Computed values

r2SCAN+rVV10 shifted to the HSE06 gap predicts that C₁₄H₁₇BF₂N₄ (P1̄) has a refractive index at 589 nm of 1.11.